Calculated properties

methylated amorphous SiO<sub>2</sub> as a model for SiOCH, with 2.8 Si–CH<sub>3</sub> nm⁻² and 1.4 OH nm⁻², bis(ethylcyclopentadienyl)ruthenium adsorbed on a full inhibitor layer of hexamethyldisilazane (bound by SiMe3(NHSiMe3) + H* → SiC3H9* + SiC3H11N; 0.7 per nm²), 1.45 nm² cell
functional: HSE06-D3(BJ)//r2SCAN+rVV10
remark: not checked against measurements; one patch of a glass that a learned potential made; the slab may have a lower form
molecular adsorption energy (negative if bound): -0.84 eV